DFT results

* Ge2TeSe [Pmc21, No. 26]: rVV10 formation energy -0.2 eV per atom
* Mn3SnAs4O16 [Pm]: PBE+U formation energy -1.8 eV per atom
* Ga5AlAs6 [Pmm2, No. 25]: PET-OMAD-S (machine-learned potential) formation energy -0.3 eV per atom
* Lu2InGaO6 [P-6m2, No. 187]: MACE-MPA-0 (machine-learned potential) lowest optical phonon at the zone centre (negative if imaginary) -45.67 cm⁻¹
* In3P2Sb [I-4m2]: MS2 (remark: doubtful: the gap is so narrow that the bands may be inverted) electron effective mass 0.03 electron masses
* Cu2InGaO4 [C2/m, No. 12], under an applied pressure of 7.5 GPa: LDA calculated smallest direct gap 0.876 eV
* Ta2Mo2Ge3Si5 [Amm2, No. 38]: MACE-MPA-0 (machine-learned potential) (remark: without LO-TO splitting) highest zone-center phonon 350 cm⁻¹
* Mg5Cd2O7 [I4/mmm, No. 139], under biaxial strain of -3% in the (001) plane: PET-MAD-S 1.6 (machine-learned potential) energy relative to the unstrained cell 19.73 meV/atom, mean in-plane stress, positive in tension -10.72 GPa